When tetragonal AgF₅Rb₂ [P4/mmm, #123] (uniaxially strained by -1.5% along [100], zero transverse strain) is calculated with LAK, the DOS near E_F (about ±0.2 eV) is 0.614 states/eV per atom.